α-cristobalite SiO₂(101) with an F coverage of 4.9 nm⁻², etch step (*O)3SiF + F(g) → (*O)2SiF2 + *O• (F• breaking the Si-O back bond, from the Si side), 1.63 nm^2 surface supercell by ωB97M-V//r2SCAN+rVV10 (remark: not checked against measurements) → adsorption energy before reaction (negative if bound) -0.13 eV, energy of reaction, separated reactants to product -0.82 eV
clean silicon (001) 2×1 surface under an equibiaxial in-plane strain of +1.5%, reaction SiH3CH3(g) → SiH2CH3* + H* (dissociative adsorption) at the two atoms of one dimer (bare Si and bare Si), periodic surface cell, 2.44 nm² by rev-vdW-DF2//r2SCAN+rVV10 (remark: not checked against measurements) → adsorption energy before reaction (negative if bound) -0.52 eV, product energy referenced to the separated reactants -2.15 eV